Computed values

## elementary step CH2NH* → CH2* + NH* on the Mo/N termination of β-Mo2N(001)
RPBE//rev-vdW-DF2 results
remark: not checked against measurements
reaction energy (each species adsorbed separately): -0.25 eV

## the reaction CCHCHCCO* → CCHCHC* + CO* on Rh(211)
optB88-vdW//rev-vdW-DF2 results
remark: not checked against measurements
reaction energy (each species adsorbed separately): -0.94 eV